AFQMC on the volume (against r2SCAN) predicts that RbBa2IO6 (Fm-3m) has a ΔV/V (AFQMC − DFT) of -1.9 %.